Relaxed structures from a DFT study of an adatom of Pt on free-standing monolayer PdSe2 (pentagonal)

They can include metastable forms and reference structures, such as a clean host or a free molecule. Learned potentials proposed many of the starting structures, and made any amorphous part.

A slab (Pd24PtSe48), relaxed in HSE06:
73
Lattice="17.0428 11.6918 0 -17.0428 11.6918 0 0 0 17" pbc="T T F"
Se -1.648 1.729 6.657
Se -3.006 4.498 7.178
Se -1.268 7.321 7.501
Se -7.005 7.308 7.628
Se 10.105 13.076 7.619
Se 2.833 10.131 7.75
Se -2.862 10.237 7.678
Se 8.429 16.021 7.673
Se 2.74 4.194 7.78
Se 4.382 7.184 7.764
Se 10.14 7.275 7.826
Se 8.552 10.134 7.763
Se -8.576 10.185 7.828
Se -6.952 13.128 7.817
Se -1.227 13.118 7.807
Se 4.432 13.07 7.818
Se -8.528 16.012 7.8
Pd -0.831 3.697 7.872
Se -12.686 12.98 7.92
Se 2.841 15.984 7.948
Se -2.785 16.071 7.902
Se 14.544 10.26 7.953
Pd 13.619 12.502 8.137
Se 4.442 18.898 8.08
Se -1.095 18.987 8.1
Pd -3.504 6.634 8.19
Pd 10.698 15.355 8.23
Se -14.213 10.024 8.283
Pd 2.127 6.468 8.419
Pd -6.322 9.507 8.437
Pd -0.649 9.486 8.388
Pt -0.598 0.764 8.505
Pd -9.144 6.545 8.526
Pd 7.895 6.545 8.52
Pd 5.047 9.427 8.488
Pd 10.812 9.531 8.482
Pd -3.465 12.437 8.5
Pd 7.919 12.368 8.454
Pd 4.978 3.558 8.554
Pd 2.217 12.349 8.551
Pd -9.163 12.413 8.585
Pd 5.077 15.276 8.615
Pd -6.298 15.355 8.553
Pd -3.382 18.313 8.626
Se -4.068 3.064 8.744
Pd -0.6 15.302 8.662
Pd -11.941 9.425 8.815
Se -0.16 5.802 8.946
Pd -14.833 12.276 8.899
Pd 2.252 18.155 8.86
Se -5.689 5.882 8.973
Se 1.227 2.806 9.084
Se 1.536 8.712 9.144
Se -4.088 8.803 9.109
Se 11.455 11.802 9.105
Pd -0.434 21.114 9.149
Se 5.65 5.814 9.215
Se 7.278 8.771 9.238
Se -5.681 11.715 9.23
Se -0.02 11.668 9.246
Se 5.708 11.654 9.222
Se 7.332 14.595 9.219
Se -9.803 14.648 9.271
Se -4.084 14.655 9.297
Se -5.637 17.597 9.279
Se -4.001 20.583 9.264
Se -9.673 8.761 9.378
Se -11.347 11.707 9.417
Se 1.612 14.549 9.375
Se 5.759 17.474 9.425
Se 0.015 17.471 9.546
Se 1.74 20.301 9.847
Se 0.393 23.09 10.343

A slab (Pd24PtSe48, charge +2), relaxed in HSE06:
73
Lattice="17.0428 11.6918 0 -17.0428 11.6918 0 0 0 17" pbc="T T F"
Se -1.741 1.735 6.775
Se -2.95 4.398 7.468
Se -1.29 7.283 7.563
Se 2.839 4.282 7.663
Se 4.423 7.225 7.73
Se -6.96 7.273 7.687
Se 2.845 10.15 7.72
Se -2.855 10.206 7.698
Se 10.107 13.106 7.679
Se 8.481 16.015 7.728
Se 10.133 7.255 7.807
Se 8.529 10.135 7.754
Se -8.55 10.183 7.789
Se -6.943 13.102 7.796
Se -1.237 13.112 7.785
Se 4.442 13.075 7.768
Se -8.527 16.01 7.771
Se 2.835 15.984 7.847
Se 14.309 10.145 7.905
Se -12.662 13.025 7.896
Se -2.827 16.046 7.857
Se 4.454 18.896 7.88
Se -14.221 10.089 7.996
Pd -0.725 3.524 8.137
Se -1.161 19.002 8.055
Pd 13.637 12.44 8.338
Pd 2.174 6.507 8.376
Pd -3.483 6.593 8.359
Pd -0.63 9.468 8.403
Pd 10.727 15.346 8.382
Pt -0.624 0.703 8.499
Pd 5.029 3.6 8.504
Pd -9.145 6.548 8.508
Pd 7.898 6.548 8.507
Pd -6.313 9.492 8.465
Pd 5.058 9.456 8.481
Pd 10.767 9.496 8.509
Pd -9.164 12.411 8.548
Pd -3.465 12.42 8.504
Pd 2.218 12.367 8.505
Pd 7.916 12.377 8.47
Pd -6.305 15.332 8.531
Pd 5.066 15.295 8.549
Pd -11.975 9.442 8.635
Pd -0.617 15.318 8.602
Pd 2.237 18.193 8.649
Pd -3.421 18.28 8.627
Pd -14.888 12.349 8.665
Se -0.087 5.783 8.945
Pd -0.522 21.259 8.865
Se -4.067 3.007 9.017
Se 1.487 2.953 9.097
Se -5.699 5.892 9.134
Se 1.578 8.74 9.148
Se 11.415 11.762 9.121
Se 5.662 5.842 9.204
Se -4.08 8.803 9.162
Se 7.279 8.778 9.244
Se -5.687 11.712 9.245
Se -0.011 11.674 9.221
Se 5.695 11.685 9.22
Se 7.302 14.606 9.229
Se -9.729 8.773 9.289
Se -11.355 11.682 9.34
Se -4.091 14.638 9.288
Se 1.606 14.581 9.309
Se -9.776 14.654 9.263
Se 5.713 17.514 9.329
Se -5.669 17.564 9.278
Se -4.082 20.506 9.34
Se 0.042 17.504 9.439
Se 1.699 20.387 9.539
Se -16.554 11.361 10.225

A slab (Pd24PtSe48, charge -1, net moment 1 μB), relaxed in r2SCAN+rVV10:
73
Lattice="16.9274 11.692 0 -16.9274 11.692 0 0 0 18" pbc="T T F"
Se -1.711 1.677 7.109
Se -3.043 4.503 7.729
Se -1.281 7.349 7.988
Se -2.878 10.253 8.237
Pd -0.823 3.734 8.337
Se 2.752 4.228 8.304
Se 4.389 7.216 8.299
Se -6.946 7.297 8.291
Se 2.811 10.165 8.31
Se 10.054 13.091 8.269
Se 10.078 7.275 8.397
Se -8.532 10.177 8.444
Se 8.479 10.161 8.351
Se -6.899 13.123 8.398
Se -1.213 13.135 8.394
Se 4.418 13.094 8.447
Se -8.479 16.013 8.378
Se 8.376 16.029 8.351
Se -12.597 13.012 8.47
Se -2.77 16.072 8.502
Se 14.428 10.236 8.597
Se 2.817 15.993 8.585
Se 4.411 18.902 8.701
Se -1.095 18.988 8.722
Pd -3.484 6.638 8.783
Se -14.145 10.017 8.824
Pd 13.552 12.479 8.837
Pd 2.131 6.494 8.917
Pd -0.659 9.495 8.928
Pd 10.645 15.353 8.921
Pt -0.587 0.999 9.062
Pd 4.953 3.582 9.136
Pd 7.84 6.548 9.107
Pd 5.011 9.444 9.085
Pd -6.279 9.505 9.08
Pd 10.723 9.522 9.094
Pd -3.445 12.442 9.106
Pd 7.867 12.38 9.111
Pd -9.083 6.55 9.211
Pd -9.103 12.411 9.192
Pd 2.2 12.36 9.168
Pd -6.26 15.349 9.155
Pd -0.596 15.304 9.294
Pd 5.045 15.286 9.285
Pd -3.38 18.294 9.254
Se -3.982 3.07 9.409
Se -0.147 5.798 9.41
Pd -11.873 9.434 9.422
Pd -14.726 12.29 9.409
Pd 2.229 18.163 9.505
Se 1.124 2.775 9.619
Se -5.626 5.878 9.673
Se 1.515 8.708 9.697
Se -4.035 8.808 9.741
Se 5.596 5.832 9.814
Se 7.23 8.768 9.849
Se 11.382 11.78 9.769
Pd -0.459 21.122 9.771
Se -5.652 11.716 9.866
Se -0.035 11.653 9.85
Se 5.657 11.655 9.887
Se -9.73 14.645 9.895
Se -4.053 14.649 9.932
Se 7.294 14.592 9.925
Se -5.631 17.584 9.905
Se -4.01 20.549 9.918
Se -11.297 11.722 10.021
Se 1.605 14.544 10.041
Se -9.613 8.774 10.051
Se 5.701 17.485 10.115
Se -0.004 17.471 10.207
Se 1.725 20.325 10.467
Se 0.31 23.167 10.891

A slab (Pd24PtSe48, charge -1, net moment 1 μB), relaxed in r2SCAN+rVV10:
73
Lattice="16.9274 11.692 0 -16.9274 11.692 0 0 0 18" pbc="T T F"
Se 2.932 4.343 7.381
Se -2.787 4.411 7.453
Se -1.254 7.322 7.51
Se 4.531 7.289 7.544
Se -1.153 1.356 7.585
Se 2.85 10.241 7.618
Se -12.425 13.033 7.559
Se -14.122 10.127 7.794
Se -2.87 10.205 7.777
Se -8.402 16.023 7.838
Se -8.423 10.106 7.862
Se -6.814 13.063 7.851
Se 4.452 13.123 7.885
Se -1.253 13.165 7.873
Se 2.805 16.046 7.923
Se 4.419 18.903 7.911
Se -6.813 7.136 8.023
Pd -0.46 3.702 8.052
Se 10.115 7.254 8.133
Se -2.867 16.086 8.092
Pd 2.279 6.58 8.15
Se 8.49 10.168 8.236
Se 8.544 15.912 8.189
Pd 5.073 3.603 8.29
Se -1.366 19.07 8.311
Pd -0.614 9.497 8.373
Pd -14.648 12.416 8.381
Pd -3.362 6.546 8.461
Pd 5 9.471 8.507
Pd -9.049 12.364 8.532
Pd 2.203 12.416 8.513
Pd 7.839 6.525 8.64
Pd -11.894 9.457 8.565
Pd -3.436 12.402 8.645
Pd -6.219 9.418 8.657
Pd -6.252 15.277 8.717
Pd 5.008 15.329 8.726
Pd -0.631 15.356 8.726
Pd 2.19 18.271 8.701
Pd -9.046 6.498 8.777
Se 13.919 10.348 8.784
Se 10.107 12.938 8.753
Se 1.706 3.021 8.935
Se 0.072 5.893 8.882
Pt -2.717 2.53 8.961
Se 1.621 8.754 9.016
Pd 7.769 12.356 9.009
Pd -0.673 21.279 9.002
Se 5.566 5.82 9.129
Pd -3.509 18.231 9.072
Se -11.299 11.72 9.209
Se -9.713 14.599 9.232
Se 0.076 0.205 9.308
Se -3.967 8.756 9.332
Pd 10.559 9.372 9.25
Se 0.005 11.678 9.255
Pd 10.642 15.244 9.274
Se -9.691 8.77 9.38
Se -5.64 11.659 9.387
Se 1.597 14.606 9.391
Se 1.621 20.534 9.426
Se -5.469 5.841 9.534
Se 7.101 8.694 9.48
Se 5.486 11.656 9.462
Se -4.052 14.583 9.519
Se 5.625 17.555 9.477
Se 7.154 14.618 9.644
Se 0.021 17.559 9.556
Se -5.748 17.453 9.658
Pd 13.014 12.218 10.044
Se -4.149 20.346 10.061
Se 10.798 11.423 10.517
Se 12.555 14.529 10.619

A slab (Pd24PtSe48, charge -1, net moment 1 μB), relaxed in r2SCAN+rVV10:
73
Lattice="16.9274 11.692 0 -16.9274 11.692 0 0 0 18" pbc="T T F"
Se -3.22 4.954 7.181
Se -1.152 7.341 8.275
Se 2.829 4.308 8.606
Se -6.87 7.257 8.601
Se -2.857 10.225 8.575
Se 2.835 10.187 8.604
Se 8.506 15.998 8.619
Se 4.441 7.246 8.653
Se -8.453 10.178 8.714
Se -12.521 13.079 8.709
Se -1.23 13.135 8.69
Se 4.43 13.097 8.659
Se 2.802 16.031 8.702
Se 4.4 18.945 8.708
Se -1.428 1.451 8.766
Pt -3.132 3.316 8.78
Se 8.486 10.143 8.839
Se -14.14 10.171 8.773
Se -6.856 13.092 8.781
Se -8.46 16.007 8.807
Se -2.853 16.041 8.833
Pd -3.413 6.676 8.9
Se 10.076 7.223 8.872
Se 10.113 13.011 8.912
Se -1.266 18.963 8.881
Se 14.056 10.194 9.006
Pd -0.624 9.51 9.247
Pd 2.187 6.554 9.287
Pd -0.597 3.59 9.369
Pd 5.019 3.621 9.449
Pd -9.057 6.538 9.399
Pd -6.229 9.465 9.426
Pd 5.016 9.475 9.441
Pd 2.208 12.403 9.398
Pd 5.033 15.324 9.415
Pd -11.902 9.47 9.473
Pd -14.745 12.414 9.483
Pd -9.079 12.39 9.505
Pd -3.431 12.411 9.462
Pd 7.845 12.381 9.525
Pd -0.618 15.334 9.514
Pd 10.677 15.29 9.519
Pd 2.2 18.25 9.51
Pd 7.833 6.537 9.553
Pd -6.257 15.304 9.593
Pd -0.631 21.178 9.645
Pd 10.659 9.439 9.698
Pd -3.458 18.239 9.669
Se -0.109 5.919 9.902
Pd 13.406 12.38 9.862
Se -5.496 5.881 9.972
Se 1.556 8.766 10.034
Se -3.965 8.754 10.09
Se -0.008 11.696 10.147
Se 1.582 2.986 10.151
Se 5.587 5.851 10.218
Se -9.674 8.754 10.189
Se -11.302 11.695 10.233
Se -5.619 11.664 10.245
Se 5.601 11.709 10.21
Se 1.61 14.612 10.206
Se 7.26 14.649 10.16
Se 5.657 17.54 10.178
Se -0.012 0.037 10.311
Se 7.192 8.763 10.294
Se -9.717 14.608 10.276
Se -4.034 14.603 10.328
Se 0.007 17.541 10.32
Se 1.61 20.471 10.311
Se -5.675 17.516 10.405
Se -4.061 20.442 10.496
Se 11.182 11.644 10.561
Se 12.63 14.562 10.819

A slab (Pd24PtSe48, charge -1, net moment 1 μB), relaxed in HSE06:
73
Lattice="17.0428 11.6918 0 -17.0428 11.6918 0 0 0 17" pbc="T T F"
Se 2.971 4.354 6.913
Se -2.768 4.418 6.978
Se -1.266 7.327 7.046
Se -1.142 1.372 7.108
Se 4.555 7.298 7.102
Se -12.517 13.037 7.083
Se 2.879 10.248 7.2
Se -14.208 10.122 7.334
Se -2.877 10.204 7.318
Se -8.478 10.105 7.387
Se -6.871 13.069 7.378
Se -1.265 13.167 7.438
Se -8.451 16.03 7.381
Pd -0.447 3.71 7.547
Se 4.465 13.122 7.488
Se 2.828 16.044 7.51
Se 4.434 18.899 7.475
Se -6.879 7.132 7.553
Se -2.87 16.084 7.644
Pd 2.298 6.588 7.67
Se 10.165 7.262 7.691
Se 8.582 15.911 7.75
Pd 5.113 3.61 7.799
Se 8.54 10.172 7.84
Pd -0.62 9.501 7.903
Pd -14.74 12.419 7.885
Se -1.37 19.064 7.874
Pd -3.383 6.551 7.965
Pd -9.109 12.368 8.034
Pd -11.975 9.461 8.083
Pd 5.031 9.476 8.07
Pd 2.211 12.422 8.081
Pd 7.891 6.529 8.177
Pd -6.268 9.418 8.157
Pd -3.46 12.404 8.164
Pd -6.295 15.283 8.232
Pd -9.116 6.503 8.305
Se 14.032 10.333 8.315
Se 10.132 12.934 8.331
Pd 5.034 15.336 8.297
Pd -0.636 15.361 8.279
Pd 2.202 18.276 8.252
Se 1.717 3.027 8.412
Se 0.086 5.901 8.367
Pt -2.718 2.537 8.474
Se 1.615 8.755 8.529
Pd -0.673 21.285 8.525
Se 5.616 5.824 8.636
Pd 7.804 12.36 8.592
Pd -3.528 18.234 8.599
Se -11.362 11.728 8.69
Se -9.784 14.602 8.72
Se 0.092 0.215 8.793
Se -4.017 8.758 8.818
Pd 10.628 9.378 8.803
Se 0.004 11.682 8.782
Pd 10.695 15.246 8.804
Se -9.764 8.783 8.874
Se -5.672 11.663 8.864
Se 1.591 14.614 8.937
Se 1.625 20.548 8.935
Se -5.506 5.844 9.014
Se 7.135 8.689 9.02
Se 5.52 11.659 9.026
Se -4.094 14.587 9.017
Se 5.67 17.57 9.007
Se 0.025 17.57 9.09
Se 7.189 14.634 9.188
Se -5.771 17.462 9.159
Pd 13.098 12.229 9.543
Se -4.176 20.357 9.563
Se 10.888 11.437 10.044
Se 12.631 14.522 10.087

A slab (Pd24PtSe48, charge -2), relaxed in r2SCAN+rVV10:
73
Lattice="16.9274 11.692 0 -16.9274 11.692 0 0 0 18" pbc="T T F"
Se -2.716 4.403 7.237
Se -1.197 1.447 7.343
Se 2.953 4.364 7.422
Se -1.21 7.335 7.437
Se -12.419 13.065 7.548
Se 4.558 7.31 7.677
Se -14.125 10.131 7.722
Se -2.863 10.223 7.734
Se 2.873 10.249 7.74
Se -8.434 10.122 7.845
Se -6.818 13.095 7.923
Se -1.252 13.184 7.926
Se 4.404 18.896 7.922
Pd -0.442 3.727 7.958
Se -6.838 7.124 7.967
Se 4.465 13.114 8.045
Se 2.804 16.041 8.001
Se -8.398 16.052 8.003
Pd 2.285 6.589 8.2
Se -2.889 16.093 8.194
Pd -3.338 6.525 8.303
Pd -14.67 12.425 8.284
Se 8.521 15.888 8.259
Se -1.412 19.075 8.349
Pd 5.075 3.612 8.357
Se 10.101 7.274 8.378
Pd -0.619 9.503 8.362
Pd -11.907 9.462 8.533
Se 8.491 10.171 8.528
Pd -6.227 9.405 8.602
Pd -9.055 12.369 8.564
Pd 2.198 12.422 8.617
Pt -2.886 2.464 8.692
Pd 4.997 9.478 8.69
Pd -3.436 12.397 8.668
Pd 2.173 18.286 8.718
Pd -9.053 6.498 8.786
Pd 7.825 6.528 8.85
Se 13.883 10.397 8.837
Pd 4.999 15.337 8.838
Pd -0.642 15.37 8.795
Se 1.666 3.002 8.899
Se 0.053 5.891 8.852
Pd -6.25 15.281 8.859
Pd -0.711 21.309 8.937
Se 10.102 12.905 8.971
Se -0.006 0.259 9.101
Se 1.587 8.745 9.07
Se -3.971 8.713 9.225
Se -11.319 11.717 9.187
Pd -3.518 18.236 9.2
Se 5.54 5.808 9.263
Se -0.014 11.672 9.3
Pd 7.755 12.362 9.252
Se -9.73 14.579 9.327
Pd 10.641 15.227 9.307
Se -5.417 5.817 9.411
Se -9.701 8.779 9.357
Se -5.632 11.622 9.387
Se 1.59 20.574 9.359
Pd 10.569 9.379 9.51
Se 1.58 14.617 9.471
Se 5.619 17.584 9.518
Se -4.043 14.554 9.611
Se 0.009 17.589 9.593
Se 7.066 8.681 9.716
Se 5.458 11.665 9.665
Se 7.146 14.655 9.781
Se -5.734 17.439 9.85
Pd 13.059 12.247 10.131
Se -4.093 20.372 10.194
Se -4.262 2.942 10.548
Se 10.862 11.441 10.763

A slab (Pd24PtSe48, charge -2), relaxed in r2SCAN+rVV10:
73
Lattice="16.9274 11.692 0 -16.9274 11.692 0 0 0 18" pbc="T T F"
Se -1.773 1.458 7.095
Se -2.977 4.413 7.548
Se -1.259 7.319 7.662
Se -2.88 10.257 7.876
Se -6.967 7.288 8.06
Se 2.847 10.166 8.062
Se -1.213 13.162 8.078
Se 4.439 7.204 8.18
Se 10.055 13.047 8.233
Se -6.926 13.139 8.221
Se 8.364 16.012 8.178
Pd -0.765 3.663 8.286
Se 2.785 4.205 8.308
Se -8.56 10.186 8.284
Se 8.479 10.155 8.315
Se 4.443 13.104 8.259
Se -8.495 16.021 8.344
Se -2.783 16.097 8.298
Se 10.071 7.276 8.355
Se 2.827 16.02 8.387
Pd -3.465 6.606 8.473
Se 14.398 10.226 8.523
Se -12.61 13.032 8.508
Pd -0.665 9.493 8.576
Se 4.404 18.934 8.59
Se -1.118 19.011 8.585
Pd 2.166 6.506 8.727
Pd -6.281 9.501 8.816
Se -14.135 10.042 8.803
Pd -3.434 12.436 8.794
Pd 13.442 12.454 8.762
Pd 10.638 15.345 8.751
Pd 5.007 9.449 8.95
Pd 2.204 12.363 8.895
Pd -9.081 6.542 9.033
Pd 7.846 12.381 9.03
Pd -6.254 15.34 9.025
Pd -0.601 15.308 9.042
Pt -0.576 1.034 9.099
Pd 4.985 3.593 9.146
Se -0.12 5.812 9.144
Pd 7.838 6.555 9.078
Pd 10.711 9.509 9.087
Pd -9.092 12.407 9.1
Pd 5.041 15.296 9.114
Pd -3.389 18.285 9.143
Se -3.997 3.063 9.254
Se -5.593 5.88 9.409
Se 1.491 8.727 9.411
Se -4.016 8.804 9.388
Pd -11.857 9.437 9.36
Pd -14.709 12.295 9.442
Pd 2.221 18.166 9.362
Se -0.046 11.647 9.508
Se -5.617 11.696 9.598
Se 1.043 2.734 9.684
Se -4.026 14.615 9.704
Pd -0.461 21.114 9.689
Se 5.592 5.855 9.774
Se 7.2 8.778 9.797
Se 5.617 11.671 9.76
Se 11.338 11.764 9.813
Se 1.593 14.533 9.784
Se 7.282 14.61 9.783
Se -5.62 17.555 9.821
Se -9.578 8.758 9.91
Se -9.696 14.63 9.882
Se -4.009 20.526 9.875
Se -11.257 11.71 9.994
Se -0.016 17.45 10.02
Se 5.708 17.485 9.961
Se 1.713 20.301 10.387
Se 0.257 23.117 10.905

A slab (Pd24PtSe48, charge -2), relaxed in r2SCAN+rVV10:
73
Lattice="16.9274 11.692 0 -16.9274 11.692 0 0 0 18" pbc="T T F"
Se -1.483 2.028 7.002
Se -3.082 4.464 8.106
Se -1.269 7.342 8.39
Pd -0.806 3.81 8.53
Se 2.735 4.249 8.549
Se 4.368 7.233 8.609
Se -2.865 10.253 8.632
Se -8.457 16.023 8.649
Se -6.936 7.284 8.661
Se 10.084 7.275 8.694
Se 2.794 10.18 8.709
Se 8.482 10.189 8.664
Se -12.6 13.001 8.701
Se -6.888 13.113 8.707
Se 10.067 13.106 8.657
Se 8.392 16.027 8.745
Se -8.529 10.166 8.766
Se -1.203 13.14 8.843
Se 14.729 10.532 8.901
Se 4.407 13.104 8.874
Se -2.742 16.061 8.921
Pt -0.775 0.972 9.014
Se 2.809 15.994 9.053
Se 4.401 18.892 9.13
Pd -3.475 6.629 9.163
Se -14.166 9.994 9.219
Se -1.114 19.004 9.178
Pd 2.122 6.499 9.272
Pd -0.656 9.489 9.338
Pd 10.658 15.36 9.344
Pd 4.938 3.578 9.375
Pd 7.838 6.549 9.381
Pd 5.009 9.446 9.425
Pd -6.28 9.502 9.427
Pd 10.719 9.514 9.391
Pd -9.106 12.411 9.47
Pd -3.447 12.438 9.5
Pd 7.869 12.389 9.477
Pd 13.578 12.508 9.516
Pd -6.259 15.346 9.472
Pd -9.073 6.552 9.59
Pd 2.197 12.361 9.61
Pd -3.395 18.282 9.637
Pd -14.745 12.289 9.656
Pd 5.052 15.289 9.713
Se 1.16 2.804 9.776
Se -0.151 5.8 9.824
Pd -11.876 9.439 9.779
Pd -0.586 15.301 9.757
Se -3.954 3.125 9.918
Pd 2.236 18.166 9.977
Se 5.593 5.821 10.081
Se -5.611 5.881 10.064
Se 1.52 8.696 10.091
Se -4.044 8.807 10.115
Se 7.237 8.763 10.142
Se 11.376 11.752 10.129
Se -9.744 14.65 10.136
Se -5.67 11.715 10.207
Se -5.653 17.585 10.227
Se -4 20.56 10.158
Pd -0.44 21.133 10.157
Se -0.036 11.64 10.289
Se 5.673 11.636 10.263
Se -11.311 11.746 10.289
Se -4.074 14.644 10.313
Se 7.309 14.592 10.32
Se -9.609 8.79 10.397
Se 1.613 14.538 10.514
Se 5.725 17.489 10.525
Se -0.011 17.48 10.662
Se 1.736 20.341 10.921
Se -16.723 11.649 10.998

A slab (Pd24PtSe48, charge -2, net moment 2 μB), relaxed in r2SCAN+rVV10:
73
Lattice="16.9274 11.692 0 -16.9274 11.692 0 0 0 18" pbc="T T F"
Se -1.633 1.664 7.018
Se -3.068 4.506 7.685
Se -1.283 7.364 7.908
Pd -0.826 3.729 8.227
Se 4.399 7.215 8.239
Se -2.885 10.283 8.244
Se 10.035 13.114 8.193
Se 2.769 4.21 8.257
Se -6.969 7.316 8.27
Se 2.807 10.177 8.267
Se 8.489 10.162 8.278
Se 8.361 16.047 8.309
Se 10.09 7.25 8.424
Se -8.474 15.999 8.436
Se -8.551 10.186 8.494
Se -6.908 13.129 8.457
Se 4.407 13.111 8.453
Se -1.213 13.161 8.473
Se -12.607 12.993 8.562
Pd -3.491 6.655 8.711
Se 2.802 16.011 8.696
Se -2.755 16.09 8.665
Pd 2.137 6.486 8.838
Se 14.549 10.294 8.814
Se 4.396 18.903 8.826
Pd -0.664 9.494 8.891
Pd 10.636 15.371 8.874
Pt -0.623 0.946 9.029
Pd 5.008 9.447 9.027
Se -14.159 9.985 8.977
Pd 7.862 12.386 9.044
Pd 13.59 12.507 8.954
Se -1.092 18.997 8.955
Pd 7.838 6.546 9.104
Pd -6.287 9.511 9.087
Pd 10.715 9.517 9.068
Pd 4.953 3.58 9.16
Pd -9.084 6.553 9.222
Pd 2.201 12.352 9.183
Pd -3.446 12.451 9.165
Pd -6.261 15.346 9.235
Se -0.146 5.792 9.307
Pd -9.108 12.414 9.26
Pd 5.049 15.286 9.319
Se -3.983 3.12 9.411
Pd -0.585 15.3 9.437
Pd -3.388 18.3 9.413
Se 1.096 2.76 9.517
Pd -11.865 9.429 9.531
Pd -14.754 12.275 9.459
Se -5.62 5.886 9.619
Se 1.514 8.689 9.626
Se -4.036 8.807 9.717
Se 11.36 11.788 9.67
Pd 2.244 18.156 9.689
Se 5.584 5.849 9.791
Se 7.23 8.782 9.785
Se -0.029 11.628 9.868
Se 5.667 11.645 9.85
Se -5.654 11.705 9.903
Se 7.312 14.588 9.885
Se -4.067 14.638 10.039
Se -9.743 14.65 9.96
Se -5.657 17.587 9.99
Se -4.042 20.568 9.999
Pd -0.426 21.101 10.009
Se -9.592 8.765 10.111
Se -11.289 11.72 10.113
Se 1.624 14.512 10.129
Se 5.733 17.466 10.177
Se 0.012 17.446 10.401
Se 1.78 20.319 10.683
Se -16.676 11.562 10.982

A slab (Pd24PtSe48, charge -2), relaxed in HSE06:
73
Lattice="17.0428 11.6918 0 -17.0428 11.6918 0 0 0 17" pbc="T T F"
Se -2.665 4.403 6.741
Se -1.163 1.468 6.848
Se 2.997 4.362 6.991
Se -1.203 7.327 6.971
Se -12.501 13.069 7.096
Se 4.584 7.303 7.248
Se -14.2 10.129 7.245
Se -2.864 10.207 7.253
Se 2.907 10.241 7.307
Se -8.486 10.114 7.364
Se -6.874 13.089 7.434
Se -1.259 13.173 7.441
Se 4.431 18.893 7.448
Pd -0.408 3.733 7.461
Se -6.895 7.113 7.48
Se -8.451 16.048 7.536
Se 2.837 16.035 7.529
Se 4.483 13.102 7.606
Pd 2.31 6.59 7.744
Se -2.887 16.087 7.681
Pd -3.344 6.519 7.784
Pd -14.756 12.424 7.799
Se 8.56 15.883 7.784
Pd 5.123 3.613 7.897
Se 10.151 7.272 7.891
Pd -0.619 9.5 7.878
Se -1.411 19.072 7.852
Pd -11.98 9.46 8.04
Pd -6.27 9.397 8.086
Se 8.543 10.17 8.097
Pd -9.108 12.364 8.07
Pd -3.453 12.391 8.147
Pd 2.212 12.421 8.145
Pt -2.89 2.455 8.171
Pd 5.033 9.475 8.241
Pd 2.191 18.285 8.213
Pd -9.118 6.495 8.287
Se 14.008 10.391 8.33
Pd -6.287 15.281 8.34
Pd -0.643 15.37 8.281
Se 1.69 2.996 8.413
Se 0.073 5.898 8.36
Pd 7.882 6.526 8.375
Pd 5.03 15.337 8.362
Pd -0.705 21.312 8.419
Se 10.137 12.891 8.525
Se 0.011 0.264 8.574
Se 1.588 8.747 8.582
Se -4.014 8.704 8.69
Se -11.372 11.714 8.682
Pd -3.531 18.236 8.664
Se 5.602 5.81 8.791
Se -9.769 8.78 8.841
Se -5.653 11.622 8.842
Se -0.01 11.68 8.793
Pd 7.796 12.362 8.801
Se -9.785 14.575 8.826
Pd 10.694 15.22 8.81
Se 1.598 20.573 8.829
Se -5.446 5.804 8.861
Pd 10.641 9.376 9.02
Se 1.578 14.626 8.955
Se 5.665 17.589 9.008
Se -4.073 14.56 9.054
Se 0.014 17.594 9.058
Se 7.114 8.677 9.237
Se 5.498 11.667 9.198
Se 7.183 14.666 9.285
Se -5.747 17.446 9.301
Pd 13.143 12.244 9.61
Se -4.113 20.378 9.639
Se 12.734 14.615 9.983
Se 10.944 11.438 10.259

A slab (Pd24PtSe48, charge -2), relaxed in HSE06:
73
Lattice="17.0428 11.6918 0 -17.0428 11.6918 0 0 0 17" pbc="T T F"
Se -1.576 2.083 6.556
Se -3.092 4.47 7.743
Pd -0.808 3.815 8.099
Se 2.796 4.255 8.14
Se -1.285 7.342 8.061
Se 4.411 7.235 8.241
Se 10.14 7.256 8.343
Se -2.88 10.239 8.34
Se 8.537 10.184 8.31
Se -12.651 13.002 8.329
Se 10.115 13.092 8.307
Se -8.502 16.009 8.331
Se -6.99 7.282 8.361
Se 2.824 10.178 8.359
Se -6.937 13.101 8.415
Se 8.457 16.027 8.418
Pt -0.851 0.921 8.48
Se -8.565 10.16 8.476
Se 14.758 10.489 8.452
Se -1.232 13.123 8.517
Se 4.428 13.098 8.525
Se -2.769 16.035 8.574
Se 2.841 15.991 8.689
Se -1.159 18.981 8.748
Pd -3.493 6.623 8.814
Se -14.228 10.004 8.818
Se 4.428 18.896 8.778
Pd 2.158 6.501 8.866
Pd 4.991 3.583 8.991
Pd 7.893 6.546 9.019
Pd -0.656 9.486 8.993
Pd 10.781 9.503 9.01
Pd 10.729 15.349 8.969
Pd 5.045 9.448 9.051
Pd -6.317 9.495 9.121
Pd -9.163 12.409 9.147
Pd 7.916 12.385 9.111
Pd 13.643 12.476 9.066
Pd -6.3 15.342 9.14
Pd -14.832 12.299 9.212
Pd -3.472 12.43 9.181
Pd 2.213 12.364 9.24
Pd -3.43 18.272 9.239
Se 1.214 2.826 9.284
Pd -9.138 6.551 9.254
Pd 5.082 15.288 9.342
Se -0.107 5.792 9.407
Pd -11.955 9.444 9.416
Pd -0.596 15.299 9.375
Se -3.995 3.107 9.487
Pd 2.242 18.177 9.564
Se 5.641 5.829 9.689
Se -5.632 5.862 9.682
Se 1.535 8.693 9.69
Se 7.278 8.768 9.747
Se 11.444 11.736 9.729
Se -4.031 20.56 9.721
Pd -0.469 21.134 9.662
Se -4.077 8.794 9.78
Se -9.817 14.655 9.776
Se -5.685 17.59 9.849
Se -0.017 11.644 9.916
Se 5.713 11.64 9.877
Se -5.695 11.712 9.878
Se -11.384 11.755 9.91
Se 7.34 14.593 9.938
Se -9.695 8.787 10.045
Se -4.105 14.647 9.957
Se 1.611 14.55 10.108
Se 5.757 17.49 10.139
Se -0.014 17.5 10.214
Se -16.859 11.661 10.444
Se 1.704 20.367 10.443
